With DFT-r2SCAN, we obtain for Co3 Ga1 Mo2 (space group No. 194) a formation energy from the elements of -0.03 eV atom⁻¹.
Calculations on Au4 Ba2 Cu1 Ga3 (space group No. 115) with DFT-r2SCAN yield a formation energy from the elements of -0.55 eV atom⁻¹.
With r²SCAN+rVV10, we obtain for Cl8 Fr2 Hg3 (space group No. 8) a formation energy from the elements of -1.28 eV atom⁻¹.
With r²SCAN+rVV10, we obtain for Cl6 K3 La1 (space group No. 14) a formation energy from the elements of -2.50 eV atom⁻¹.
Calculations on Cs2NpAt6 (space group Fm-3m) with r²SCAN+rVV10 yield a formation energy from the elements of -1.26 eV atom⁻¹.
With DFT-r2SCAN, we obtain for Ni3Pt2Cu (space group C2/m) a formation energy from the elements of -0.08 eV atom⁻¹.
Calculations on Rh1 Si3 Sr2 (space group No. 69) with DFT-r2SCAN yield a formation energy from the elements of -0.64 eV atom⁻¹.
With DFT-r2SCAN, we obtain for Cr6 Ga1 Ge5 Sc1 (space group No. 6) a formation energy from the elements of -0.17 eV atom⁻¹.
Calculations on MnV2O6 (space group C2/c) with r²SCAN+U yield a formation energy from the elements of -2.33 eV atom⁻¹. Measurements on MnV2O6 (C2/m) find a formation enthalpy of -477.9 kcal/mol (298 K, calorimetry).
With DFT-r2SCAN, we obtain for Fe2 Mg1 Pd9 (space group No. 123) a formation energy from the elements of -0.26 eV atom⁻¹.
Calculations on Ag2PuS3 (space group Immm) with DFT-r2SCAN yield a formation energy from the elements of -0.96 eV atom⁻¹.
With r²SCAN+U, we obtain for Sr4CuRu3O12 (space group I4/mmm) a formation energy from the elements of -2.06 eV atom⁻¹.